Simulation summary

r2SCAN+rVV10 predicts that ferroelectric orthorhombic (Pca2_1) Hf0.5Zr0.5O2(111) sandwiched between short-circuited Pt(111) electrodes (6 cation planes thick, ordered alloy, fcc Pt strained to fit the film, abrupt single-domain model, polarization counted from cubic fluorite, with 1/2 O added for each outermost cation at its top interface, polarized away from the top interface) (remark: not checked against measurements) has an average out-of-plane polar cation–anion displacement in the bulk of 0.17 Å. r2SCAN+rVV10 gives a shorted capacitor of wurtzite Zn0.67Mg0.33O (0001) between Ti-ended TiB2(0001) electrodes (8 cation planes thick, ordered alloy with zigzag chains of the rarer cation, AlB2-type TiB2 strained to fit the film, single domain) (remark: not checked against measurements) an average out-of-plane polar cation–anion displacement in the bulk of 0.61 Å. r2SCAN+rVV10 gives a shorted MIM structure with TiN(001) plates and a (001)-oriented P4mm PbZr0.5Ti0.5O3 insulator (17 cation planes thick, ending in PbO, ordered alloy, rock-salt TiN strained to fit the film, abrupt single-domain model) (remark: not checked against measurements) an average out-of-plane polar cation–anion displacement in the bulk of 0.42 Å. r2SCAN+rVV10 predicts that a shorted metal-ferroelectric-metal structure of Pca2_1 Hf0.5Zr0.5O2(001) with O-terminated RuO2(100) as top and bottom electrodes (8 cation planes thick, ordered alloy, rutile RuO2 strained to fit the film, abrupt single-domain model, polarization counted from cubic fluorite, with 1/2 O removed for each outermost cation at its top interface, polarized toward the top interface, polarity named as it started) (remark: not checked against measurements) has an average out-of-plane polar cation–anion displacement in the bulk of 0.29 Å. r2SCAN+rVV10 predicts that a polar orthorhombic Hf0.5Zr0.5O2(001) thin film (space group Pca2_1) with silicon-terminated CoSi2(001) top and bottom electrodes shorted together (8 cation planes thick, ordered alloy, fluorite-type CoSi2 strained to fit the film, abrupt single-domain model, polarization counted from cubic fluorite, with 1/2 H added for each outermost cation at its top interface, polarized away from the top interface) (remark: not checked against measurements) has an average out-of-plane polar cation–anion displacement in the bulk of 0.29 Å.